Formula & experiment & Functional & Remark & Schottky barrier Φn [eV] & Schottky barrier Φp [eV] \\
\hline
ZrOs on H-terminated diamond(111) & - & r2SCAN with HSE06 band edges & this method failed its lab check & 4.04 & 1.25 \\
Fe(110) contact to Si2N2O(100) & - & r2SCAN+rVV10 with HSE06 band edges & this method failed a lab check: a barrier's change between two metals on one substrate & 3.71 & 2.95 \\
ReSi on Si(001) & - & r2SCAN with HSE06 band edges & this method failed its lab check & 0.66 & 0.46 \\
ScZn12/AlN(000-1) & - & r2SCAN with HSE06 band edges & this method failed its lab check & 3.08 & 2.53 \\
Er3Si5/Si(100), with Sb segregation & - & r2SCAN with HSE06 band edges & this method failed its lab check; 4f levels left out & 0.29 & 0.83 \\
Ti/GaN(10-10) & Ti on GaN: Schottky barrier for electrons 0.59 eV (film, capacitance-voltage), Schottky barrier for holes 2.3 eV (chemically cleaned, air-exposed surface, SXPS) & r2SCAN with HSE06 band edges & this method failed its lab check & 0.89 & 2.26 \\
ZrCr2 on 3C-SiC(110) & - & r2SCAN with HSE06 band edges & this method failed its lab check & 0.23 & 2.00 \\
Mo(100) contact to La2SiO5(010) & - & r2SCAN+rVV10 with HSE06 band edges & this method failed a lab check: a barrier's change between two metals on one substrate & 2.03 & 4.22 \\
Nb4O5(101) contact to ThO2(111) & - & r2SCAN+rVV10 with HSE06 band edges & this method failed a lab check: a barrier's change between two metals on one substrate & 1.94 & 4.09 \\
Ni2In3/GaN(000-1) & - & r2SCAN with HSE06 band edges & this method failed its lab check & 1.56 & 1.59 \\
Pm-3m Ti3AlN(111) on R-3m Sr3V2O8(0001) & - & r2SCAN+rVV10 with HSE06 band edges & this method failed a lab check: a barrier's change between two metals on one substrate & 0.52 & 4.71 \\
P6/mmm ThIr5(10-10) on R-3m CdCN2(01-12) & - & r2SCAN+rVV10 with HSE06 band edges & this method failed a lab check: a barrier's change between two metals on one substrate & 1.52 & 2.08 \\